Simulation summary

Cu2GaSeS2 in Cc
functional: r2SCAN
mean Bader charge (Cu): 0.56 e
mean Bader charge (Ga): 1.22 e
mean Bader charge (Se): -0.63 e
mean Bader charge (S): -0.85 e

Ir3Zn2 in R-3m
functional: r2SCAN
reflectance (450 nm): 62 %
reflectance (550 nm): 62 %
reflectance (633 nm): 64 %
reflectance (650 nm): 65 %

FeCu4Au5 in P4/mmm
functional: r2SCAN
states at the Fermi level: 0.36 per eV per atom

Mg2Rh4AlSi in P4/mmm
functional: r2SCAN
unscreened plasma energy of free electrons: 4.83 eV
least unscreened plasma energy over polarisations: 4.67 eV
lowest plasmon: 19.05 eV
plasmonic quality −ε1/ε2 at 633 nm: 0.05
sunlight absorbed by an opaque piece: 45 %
daylight through a 10 nm film: 27 %

C11H10F3IN2O3S in P-1
functional: r2SCAN+rVV10
electrons per atom (filled shells, N 2p): 3.4
band centre from the valence band top (filled shells, N 2p): -4.90 eV
electrons per atom (filled shells, S 3p): 1.4
band centre from the valence band top (filled shells, S 3p): -5.88 eV
electrons per atom (filled shells, I 5p): 4.6
band centre from the valence band top (filled shells, I 5p): -1.02 eV

Cu6NbVTe8 in P-42m
functional: r2SCAN+rVV10 shifted to the HSE06 gap
refractive index at long wavelengths: 3.28
electronic permittivity: 10.7
refractive index at 589 nm: 4.40
birefringence at long wavelengths: 0.004
birefringence at 589 nm: 0.272
onset of direct absorption at 1 per μm: 1.68 eV

TaNb5C6 in C2/m
functional: r2SCAN
wavelength (dip in reflectance): 450 nm
reflectance (dip in reflectance): 32 %

YNiIr2Si2 in Imma
functional: r2SCAN
plasma frequency: 2.84 eV
rms Fermi velocity: 3.83 ×10⁵ m/s
resistivity times mean free path: 26.4 ×10⁻¹⁶ Ω m²
lowest plasma frequency: 2.61 eV
highest plasma frequency: 3.03 eV
resistivity times mean free path along best axis: 22.1 ×10⁻¹⁶ Ω m²

Rb3La2CeO6 in C2/m
functional: r2SCAN+U shifted to the HSE06 gap
refractive index at long wavelengths: 1.84
electronic permittivity: 3.38
refractive index at 589 nm: 1.88
birefringence at long wavelengths: 0.076
birefringence at 589 nm: 0.078
onset of direct absorption at 1 per μm: 3.18 eV

C2H3O7PU in P21/c
functional: r2SCAN+rVV10
mean Bader charge (U): 3.12 e
mean Bader charge (H): 0.31 e
mean Bader charge (C): 0.50 e
mean Bader charge (P): 3.67 e
mean Bader charge (O): -1.24 e

IrNb4S8 in P63/mmc
functional: r2SCAN
absorption of a small sphere in water (400 to 700 nm): 9.2 μm²/μm³
absorption of a small sphere in water (700 to 1350 nm): 4.9 μm²/μm³

SrHg in Pm-3m
functional: r2SCAN
absorption of a small sphere in water (400 to 700 nm): 46 μm²/μm³
absorption of a small sphere in water (700 to 1350 nm): 5.1 μm²/μm³

Tl3IBrF in P21/m
functional: r2SCAN+rVV10
mean Bader charge (Tl): 0.68 e
mean Bader charge (I): -0.60 e
mean Bader charge (Br): -0.65 e
mean Bader charge (F): -0.80 e

La2Y3Si4 in P21/c
functional: r2SCAN
nearest neighbours (Si–Si): 2.50 Å
nearest neighbours (Y–Si): 2.94 Å
nearest neighbours (La–Si): 3.15 Å

BaMgIn11 in C2/m
functional: r2SCAN
calculated band gap: 0.00 eV

CsK2LiH4 in Cmcm
functional: r2SCAN + spin-orbit coupling
valence spin splitting: 0.00 meV
valence spin splitting coefficient α: 0.00 eV Å
conduction spin splitting: 0.00 meV
conduction spin splitting coefficient α: 0.00 eV Å

NaGa3Te5 in R32
functional: r2SCAN+rVV10
band centre from the valence band top (filled shells, Te 5p): -2.18 eV

PbPuV2O8 in C2/m
functional: r2SCAN+U
electrons per atom (filled shells, Pu 5f): 4.7
band centre from the valence band top (filled shells, Pu 5f): -1.64 eV
electrons per atom (filled shells, V 3d): 2.9
band centre from the valence band top (filled shells, V 3d): -3.67 eV
electrons per atom (filled shells, O 2p): 4.7
band centre from the valence band top (filled shells, O 2p): -2.75 eV

UNiGe in Pnma
functional: r2SCAN
formation energy: -0.52 eV per atom

NbFe2 in Fd-3m
functional: r2SCAN
remark: metallic, and in good metals electrons carry most of the heat
bulk over shear modulus: 1.98
longitudinal sound speed: 6.00 km/s
transverse sound speed: 3.30 km/s
mean sound speed: 3.67 km/s
Debye temperature: 458 K
minimum lattice thermal conductivity: 1.2 W/(m K)

Ag2V3SbS6 in Amm2
functional: r2SCAN
mean Bader basin volume (Ag): 20.6 Å³
mean Bader basin volume (V): 8.9 Å³
mean Bader basin volume (Sb): 27.3 Å³
mean Bader basin volume (S): 19.6 Å³

Ba3Y2O5Br2 in I4/mmm
functional: r2SCAN
volume: 21.2 Å³ per atom

Cs2MoIO4F5 in Cmc21
functional: r2SCAN
nearest neighbours (Mo–O): 1.71 Å
nearest neighbours (I–O): 1.77 Å
nearest neighbours (Mo–F): 1.90 Å
nearest neighbours (I–F): 1.99 Å
nearest neighbours (Cs–F): 3.00 Å

CaAl2P2 in P63/mmc
functional: r2SCAN
distance to the next valence band: 1.33 eV

Nb3Ru4Zn in P4/mmm
functional: r2SCAN
volume: 15.1 Å³ per atom

C2H5O6P in P21/c
functional: r2SCAN + spin-orbit coupling
valence spin splitting: 0.00 meV
valence spin splitting coefficient α: 0.00 eV Å
conduction spin splitting: 0.00 meV
conduction spin splitting coefficient α: 0.00 eV Å

MgFe6Ga6 in Immm
functional: r2SCAN
net magnetic moment: 0.00 μB per atom

Sr5W2N7 in P-1
functional: HSE06
calculated band gap: 2.14 eV

La3Pd2Au3 in Cmcm
functional: r2SCAN
volume: 24.1 Å³ per atom

SrZn2Al5 in Immm
functional: r2SCAN
absorption of a small sphere in water (400 to 700 nm): 7.4 μm²/μm³
absorption of a small sphere in water (700 to 1350 nm): 3.4 μm²/μm³

CrHf3S6 in R-3
functional: r2SCAN
electrons per atom (filled shells, Cr 3d): 4.8
band centre from the Fermi level (filled shells, Cr 3d): -2.15 eV
electrons per atom (filled shells, Hf 5d): 2.8
electrons per atom (filled shells, S 3p): 4.6
band centre from the Fermi level (filled shells, S 3p): -4.50 eV

Co(VO)2(PO4)2 in P21/c
functional: r2SCAN+U
elastic constant (C11): 218 GPa
elastic constant (C12): 80.2 GPa
elastic constant (C13): 85.3 GPa
elastic constant (C22): 136 GPa
elastic constant (C23): 47.6 GPa
elastic constant (C33): 149 GPa